We ran r²SCAN+SOC on CdMgSSe (R3m) and found that its formation energy is -1.17 eV per atom.
When Li5VO5 (C2/m) is calculated with rev-vdW-DF2 (remark: doubtful: it includes the strain energy of another functional's geometry), the formation energy is -2.30 eV per atom.
We ran DFT (PBEsol) on SiC2As4 (Pn-3m) and found that its formation energy is 1.77 eV per atom.
When RbMgAsCl6 (P312) is calculated with BEEF-vdW, the formation energy is -1.51 eV per atom.
We ran DFT (PBEsol) on Ga6P4AsSb (P3m1) and found that its formation energy is -0.29 eV per atom.
We ran RPA@r²SCAN on LiTaSe2 (P-6m2) and found that its formation energy is -1.08 eV per atom.
We ran hybrid DFT (HSE06) on HfNbGe2 (Imm2) and found that its formation energy is -0.25 eV per atom.
When LaAg4In (F-43m) is calculated with hybrid DFT (HSE06), the formation energy is -0.31 eV per atom.
We ran LAK on CdSnAs2 (P-4m2) and found that its formation energy is -0.20 eV per atom. In experiments on CdSnAs2 (I-42d), the formation enthalpy is -60.7 kJ/mol, or -0.157 eV/atom.
When SrLaF5 (C2/c) is calculated with DFT (r2SCAN), the formation energy is -4.33 eV per atom.
We ran hybrid DFT (HSE06) on LaIr (P63/mmc) and found that its formation energy is -0.79 eV per atom.
We ran DFT (PBEsol) on WAlO4 (C2/m) and found that its formation energy is -2.58 eV per atom.
When Rh4PtAl5 (P4/mmm) is calculated with rSCAN (remark: doubtful: it includes the strain energy of another functional's geometry), the formation energy is -1.11 eV per atom.
We ran DFT (r2SCAN) on Au5Sn (R32) and found that its formation energy is -0.01 eV per atom. Experiment gives it a formation enthalpy of -34.8 kJ/mol (ζ′, hcp).
We ran AM05 on AuSn (Cmcm) (remark: doubtful: it includes the strain energy of another functional's geometry) and found that its formation energy is -0.15 eV per atom. In the lab, AuSn (nickel arsenide structure, P63/mmc) shows a formation enthalpy of -31 kJ/mol.
When PtB2 (Pmmn) is calculated with RPA@r²SCAN, the formation energy is 0.24 eV per atom.